DFT results

Crystal  Space group  Case  Theory  Result
CuAlSi2P4  I-4  -  HSE06 hybrid DFT  computed direct gap E_g^dir 1.66 eV; mass per unit volume 3.03 g/cm^3; decomposition energy ΔE_d (compound minus competing phases) -11 meV/atom
calcite-type VBO3  R-3c  vacancy: V  r2SCAN, with the LDA for the positron  bulk positron lifetime 136 ps; fraction of the positron density within 2 Å of the V vacancy 79 %